Calculated properties

Calculations on the V_S–H_i pair in tungstenite (tungsten disulphide) in No. 194 (2H polytype, lattice parameters from experiment, C3v defect in the +1 charge state) with RPBE yield a mean distance from H to 3 W neighbours (for the defect's H) of 2.047 Å.